Computed values

LaN$_{2}$ (I4/mmm, #139), neutral La$_\text{i}$, 24-atom cell | r2SCAN meta-GGA | largest shift of a host atom: 0.377 Å
Mn2CrGeS6 (R3), neutral Ge interstitial, 30-atom cell | GGA-PBEsol | largest shift of a host atom: 0.499 Å
ScZn2SbO6 (R3), neutral O interstitial, 40-atom cell | r2SCAN meta-GGA | largest shift of a host atom: 0.708 Å
Cd8S7Se (Pmm2), neutral Cd interstitial, 32-atom cell | r2SCAN meta-GGA | largest shift of a host atom: 0.357 Å
Mg2Cd2ZnTe5 (Cm), neutral Cu interstitial, 40-atom cell | r2SCAN meta-GGA | largest shift of a host atom: 0.178 Å
In$_{2}$PdY$_{6}$ (P$\bar{6}$2m, #189), neutral B$_\text{i}$, 27-atom cell | r2SCAN meta-GGA | largest shift of a host atom: 0.727 Å
SnSi3C2Ge2 (Fmm2), neutral Li interstitial, 32-atom cell | r2SCAN meta-GGA | largest shift of a host atom: 0.656 Å
AlMo$_{4}$GeC$_{2}$ (P$\bar{6}$m2, #187), neutral N$_\text{i}$, 32-atom cell | r2SCAN meta-GGA | largest shift of a host atom: 0.117 Å
TaTiVC$_{3}$ (P3m1, #156), neutral O$_\text{i}$, 24-atom cell | r2SCAN meta-GGA | largest shift of a host atom: 0.286 Å
La6IrP2Se3 (P-1), neutral La interstitial, 36-atom cell | r2SCAN meta-GGA | largest shift of a host atom: 0.488 Å
SnPd$_{2}$Se$_{3}$ (P$\bar{3}$, #147), neutral Pd$_\text{i}$, 36-atom cell | r2SCAN meta-GGA | largest shift of a host atom: 2.325 Å
Ag$_{5}$Y$_{4}$Mg (P4/mmm, #123), neutral Ag$_\text{i}$, 40-atom cell | r2SCAN meta-GGA | largest shift of a host atom: 1.116 Å
HfZrN2O (I4mm), neutral H interstitial, 25-atom cell | r2SCAN meta-GGA | largest shift of a host atom: 0.292 Å
In4NAs3 (P21), neutral In vacancy (site 2 of 4), 32-atom cell | GGA-PBEsol | largest shift of a host atom: 1.002 Å
Hf$_{2}$CSi (P6$_{3}$/mmc, #194), neutral Hf$_\text{i}$, 32-atom cell | GGA-PBEsol (remark: doubtful: the result may have an error that comes from the set-up or the analysis) | largest shift of a host atom: 2.429 Å
Zn$_{2}$MgTe$_{3}$ (I$\bar{4}$m2, #119), neutral F$_\text{i}$, 30-atom cell | r2SCAN meta-GGA | largest shift of a host atom: 0.520 Å
GaAlBN3 (Cmc21), neutral B interstitial, 24-atom cell | r2SCAN meta-GGA | largest shift of a host atom: 0.726 Å
Sc$_{4}$Sb$_{3}$Se (Cmmm, #65), neutral H$_\text{i}$, 32-atom cell | r2SCAN meta-GGA | largest shift of a host atom: 0.269 Å
ZrHfCS (R3m, #160), neutral S$_\text{i}$, 28-atom cell | r2SCAN meta-GGA | largest shift of a host atom: 0.465 Å
Zr$_{3}$YN$_{4}$ (Cmmm, #65), neutral H$_\text{i}$, 32-atom cell | r2SCAN meta-GGA | largest shift of a host atom: 0.155 Å
SrCaO2 (P4/mmm), neutral Ca interstitial, 32-atom cell | r2SCAN meta-GGA | largest shift of a host atom: 0.594 Å
Ga$_{6}$AgBa (P4/mmm, #123), neutral N$_\text{i}$, 32-atom cell | r2SCAN meta-GGA | largest shift of a host atom: 0.422 Å
Zn$_{3}$CaF$_{8}$ (Cm, #8), neutral V$_\text{F}$ (site 2 of 8), 36-atom cell | r2SCAN meta-GGA | largest shift of a host atom: 0.370 Å
MoNbTi$_{6}$C$_{4}$ (R3m, #160), neutral H$_\text{i}$, 24-atom cell | r2SCAN meta-GGA | largest shift of a host atom: 0.014 Å
PtSc$_{3}$C (Imma, #74), neutral V$_\text{Sc}$ (15-fold site), 30-atom cell | r2SCAN meta-GGA | largest shift of a host atom: 0.188 Å
Ga$_{2}$InN$_{2}$As (P3m1, #156), neutral V$_\text{Ga}$ (next to 1 N), 24-atom cell | r2SCAN meta-GGA | largest shift of a host atom: 0.377 Å
Pd$_{6}$Ba$_{2}$BAs (C2/m, #12), neutral H$_\text{i}$, 30-atom cell | r2SCAN meta-GGA | largest shift of a host atom: 0.070 Å
Ga$_{6}$N$_{5}$Sb (Pm, #6), neutral N$_\text{Ga}$ (site 1 of 6), 24-atom cell | r2SCAN meta-GGA | largest shift of a host atom: 0.453 Å
AlGa$_{4}$In$_{3}$N$_{8}$ (R3m, #160), neutral In$_\text{i}$, 48-atom cell | r2SCAN meta-GGA | largest shift of a host atom: 2.303 Å
rhabdophane-type lanthanum phosphate, neutral O$_\text{i}$, 36-atom cell | HSE06 hybrid DFT | largest shift of a host atom: 0.442 Å
ordered Sc$_{0.5}$In$_{0.5}$N (P$\bar{4}$m2, #115), neutral F$_\text{i}$, 32-atom cell | r2SCAN meta-GGA | largest shift of a host atom: 0.153 Å
Sc4CSb2 (I4/mmm), neutral Sc vacancy (10-fold site), 35-atom cell | r2SCAN meta-GGA | largest shift of a host atom: 0.217 Å